Calculated properties

Crystal & System & Theory & Remark & Result \\
\hline
excess helium atom in a-MoN & in one cell, at the most stable site, with nearby atoms N 2.13, N 2.22, N 2.23, Mo 2.28, N 2.28, Mo 2.68, Mo 2.73, Mo 2.85, Mo 2.88 Å away, without zero-point energy & RPBE on rescaled r²SCAN geometries & not checked against measurements; a learned potential made the glass & solution energy at the most stable site (per atom, from He gas) 1.33 eV \\
thermal ALD of TiSi2 on Si-terminated C49-TiSi2(021) (axes a < c < b) from Ti(CH3CH(CH3)O)4, then SiH2Cl2 & doses: 10 Pa for 2 s then 100 Pa for 10 s, with 5 s purges & a mean-field microkinetic model on rev-vdW-DF2 (worse than guessing on published processes) & this model missed its lab check; growth from the precursor alone may be false; the model has no sink for the precursor's carbon, so any that stays limits growth; some by-products' volatility is assumed; no growth of TiSi2, with solid C favoured; that may be false, as this functional puts deposition too far uphill & net Si growth per cycle (100 °C) 0.00 atoms/nm²; net Ti growth per cycle (100 °C) 0.00 atoms/nm²; net Si growth per cycle (200 °C) 0.00 atoms/nm²; net Ti growth per cycle (200 °C) 0.00 atoms/nm² \\
gaseous AlMeEt & name: ethyl(methyl)aluminium & binary-encounter-Bethe (BEB) theory on G0W0 levels//ωB97X-D3(BJ) & not checked against measurements & electron-impact ionization rate coefficient (Maxwellian electrons, kT = 2 eV) 8.2e-16 m³/s; electron-impact ionization rate coefficient (Maxwellian electrons, kT = 3 eV) 4.7e-15 m³/s; electron-impact ionization rate coefficient (Maxwellian electrons, kT = 5 eV) 2.4e-14 m³/s; electron-impact ionization rate coefficient (Maxwellian electrons, kT = 10 eV) 1.1e-13 m³/s \\
α-cristobalite SiO$_{2}$ (101) with silanol number α$_{OH}$ = 4.9 nm⁻² (single silanols) & C atom (in C7H9O2Si; bonded to H and 2 C; one of 5 alike) of the adsorbed product of the step O-SiPh(OMe)2* + H2O → O-SiPh(OH)(OMe)* + MeOH (earlier: SiPh(OMe)3 binds at O-H and loses OMe as MeOH), coverage 0.61 per nm² & PBEsol ΔSCF on r²SCAN+rVV10 geometries & not checked against measurements; the product may have lower forms & core-level C 1s binding-energy shift (relative to C bonded to H and 2 C in gaseous SiPh(OMe)3, a mean over 2 such atoms) 0.08 eV \\